{"compound": "GaSe(0001) (P6_3/mmc) with a tetragonal Ga2Te5(101) overlayer", "method": "r²SCAN+rVV10", "separation work [J/m^2]": 0.18, "smallest cross-interface atomic separation [angstrom]": 3.50, "dipole-induced potential shift at the interface [eV]": 0.08}
{"compound": "rhombohedral perovskite-structured LaAlO3(10−14) with a Ni(111) overlayer", "method": "r²SCAN+rVV10", "remark": "this method failed a lab check: a work of adhesion's change between two substrates", "ideal work of separation (W_sep) [J/m^2]": 1.51, "work of adhesion (capped at twice the metal surface energy) [J/m^2]": 1.51, "contact angle [degrees]": 113}